Mg3HgSe4 (Pmm2) (on the lattice of Cd3HgSe4) was studied in r2SCAN meta-GGA, where its Debye characteristic temperature from elastic data equals 221.5 K.
Within DFT-LDA, N3Ta2W (P3, No. 143) is found to have a computed band-gap energy of 0.00 eV.
CoPd3 (P6_3/mmc, No. 194) (+1.5% biaxial strain in (0001), no Poisson relaxation) was studied in MACE-MPA-0 (machine-learned potential), where its E_strain equals 6.996 meV/atom and its average in-plane normal stress (+ tensile, − compressive) equals 4.918 GPa.
Within PBEsol+DMFT, C2CrHfN2Ti2 (Cm, No. 8) (Cm ordered phase, 29% dissimilar pairs) is found to have a largest local d moment surviving at long times in the paramagnet of 2.161 Bohr magnetons and a highest instantaneous on-site magnetic moment of the d electrons of 2.678 Bohr magnetons.
Within PBE+U, Ba4Cr5MgO15 (P2/m, No. 10) is found to have an average volume per atom of 12.2 Å³ per atom.
VBO3 (R-3) was studied in TPSS (remark: not the ground state; doubtful), where its directional harmonic mean hole mass ⟨1/mh*⟩⁻¹ equals 3.573 m_e.
Within MACE-MPA-0 (machine-learned potential), AgSnZr (I4/mmm, No. 139) is found to have a bulk modulus K of 105 GPa.
CoGeNiSi3 (R3m, No. 160) was studied in MACE-MPA-0 (machine-learned potential), where its elastic stiffness constant C44 equals 46.23 GPa, its Poisson's ratio (Voigt–Reuss–Hill average) equals 0.346, its polycrystalline P-wave velocity equals 6.461 km s⁻¹, its polycrystalline shear wave velocity equals 3.132 km s⁻¹ and its Debye characteristic temperature from elastic data equals 437.3 K.
Within HSE06+D3, C10H8I2N2Pt (C2/c) (at 0.5 GPa) is found to have a lattice parameter a of 17.31 Å, a lattice parameter b of 9.748 Å, a lattice constant c of 7.446 Å, a density ρ of 3.440 g/cc, an average nearest-neighbor distance of 1.300 Å and a shortest C–X distance (X in the first shell) of 1.081 Å.
La2GeBr2 (P-3m1) (on the lattice of La2SiBr2) was studied in rev-vdW-DF2, where its arithmetic mean of the Voigt and Reuss shear moduli equals 14.77 GPa, its Hill-averaged Young's modulus equals 37.32 GPa, its elastic stiffness constant C11 equals 65.68 GPa, its elastic stiffness constant C12 equals 22.62 GPa and its elastic stiffness constant C13 equals 15.50 GPa.
SeSnTa2Te5 (Cm, No. 8) was studied in OFR2, where its DOS within ~0.2 eV of EF equals 0.403 states/eV per atom.
AlInO3 (R3c, No. 161) was studied in SCAN+rVV10, where its average volume per atom equals 10.1 Å³ per atom.